DFT results

We ran mBJ on ordered Sn0.25Si0.75 (P3, no. 143) (with the lattice vectors of GeSi3) and found that its mean electron mass is 0.29 m_e.

We ran GGA-PBE on AlPb2TaO6 (Pmm2, no. 25) (remark: doubtful) and found that its mean electron mass is 0.45 m_e.

We ran PBE+D3(BJ) on InAlO3 (R3m, no. 160) (with the lattice vectors of GaAlO3) and found that its mean electron mass is 0.19 m_e.

When CdI2 (P4_2/nmc, no. 137) (with the lattice vectors of HgI2) is calculated with r²SCAN+D3(BJ), the mean electron mass is 0.26 m_e.

When Li2TaSbO6 (R-3, no. 148) is calculated with GGA-PBE, the mean electron mass is 0.63 m_e.

We ran GGA-PBEsol on ordered Sn0.75Si0.25O2 (R-3, no. 148) (+1% biaxial strain parallel to (0001), zero out-of-plane strain) and found that its mean electron mass is 0.16 m_e.

We ran GGA-PBE on TiSiO4 (Pmn2_1, no. 31) and found that its mean electron mass is 1.17 m_e.

When ferroelectric NaNO2 (ε_[010] = +1%, uniaxial) is calculated with SCAN, the mean electron mass is 3.03 m_e.

When Li6PAs (P-6m2) is calculated with AM05, the mean electron mass is 0.29 m_e.

When Ge2SiN4 (I-42d, no. 122) (-1% equibiaxial strain in (001)) is calculated with GGA-PBEsol, the mean electron mass is 0.31 m_e.

When Na2BeSiO4 (Pc, no. 7) is calculated with PBE+D3(BJ), the mean electron mass is 0.46 m_e.

When CdHgZnS3 (Imm2, no. 44) is calculated with GGA-PBE, the mean electron mass is 0.08 m_e.

We ran optB88-vdW on Sc2AsPO8 (I-4m2) (+3% uniaxial strain along [100], other dimensions held) (remark: doubtful) and found that its mean electron mass is 0.87 m_e.

When Cs2CdSnBr5Cl (Amm2) is calculated with PBE+D3, the mean electron mass is 0.28 m_e.

When PbLaScO4 (I4mm) (-1.5% uniaxial strain along [001]) is calculated with GGA-PBEsol, the mean electron mass is 0.53 m_e.

When Ba2SrTi3O9 (Cmmm, no. 65) (ε_[100] = -1.6%, uniaxial) is calculated with GGA-PBEsol (remark: doubtful: the result may have an error that comes from the set-up or the analysis), the mean electron mass is 0.55 m_e.

When BaTiO2S (P4/mmm, no. 123) is calculated with GGA-PBE, the mean electron mass is 0.35 m_e.

When ordered Ba0.5Sr0.5TiO3 (Cm, no. 8) (+1.5% shear, axes [100] and [010]) is calculated with WC, the mean electron mass is 0.61 m_e.

When paraelectric SbSI (Pnma) is calculated with rev-vdW-DF2, the mean electron mass is 0.32 m_e.

We ran r²SCAN on BaHfS3 (P3m1) and found that its mean electron mass is 0.91 m_e.

When BaInBO3F2 (P-62c, no. 190) is calculated with revPBE, the mean electron mass is 0.52 m_e.

When CaCdS2O8 (Amm2) is calculated with DFT-LDA, the mean electron mass is 0.53 m_e.

When Sn2WSiO8 (R3m, no. 160) is calculated with WC, the mean electron mass is 0.56 m_e.

We ran GGA-PBEsol on NaCrO2 (C2/m, no. 12) (+3% equibiaxial strain in (001)) and found that its mean electron mass is 1.45 m_e.

We ran GGA-PBEsol on Cd2ZnSe3 (P3m1, no. 156) (+0.75% equibiaxial strain in (11-20)) and found that its mean electron mass is 0.06 m_e.

When GeSi2N4 (Cc, no. 9) (-1% equibiaxial strain in (001)) is calculated with GGA-PBEsol, the mean electron mass is 0.72 m_e.

We ran GGA-PBE on cubic BaTiO3 (Pm-3m) and found that its mean electron mass is 0.59 m_e. Experimentally, BaTiO3 (P4mm) has an electron mass of 6.5 m_e (n-type).

When MgZn2O3 (Cm) (+2% uniaxial strain along [010]) is calculated with LAK, the mean electron mass is 0.26 m_e.

When PbHfO3 (I4/m, no. 87) (+3% equibiaxial strain in (001)) is calculated with GGA-PBEsol, the mean electron mass is 0.41 m_e.

We ran GGA-PBEsol on B3P2As (I-4m2, no. 119) (ε_[100] = +1%, uniaxial) and found that its mean electron mass is 0.32 m_e.

We ran DFT-LDA on Cs2NaYCl6 (P4/mmm, no. 123) (at p = 8 GPa) and found that its mean electron mass is 0.94 m_e.

We ran PBE+D3 on ordered Ge0.5Si0.5AsCl (C2, no. 5) and found that its mean electron mass is 0.64 m_e.